Calculated properties

Formula; Symmetry; Case; Functional; Calculated band gap [eV]
orthorhombic Ti₄TaV₃Mn₂; Amm2; uniaxial ε_[100] = +3%, ε_⊥ = 0; HSE03+SOC; 0.00